At the DFT (PBEsol) level, the (100) facet of Cu1 Ga1 Zr1 (space group Pnma, no. 62) (9.7 Å film) shows a work function of 4.67 eV.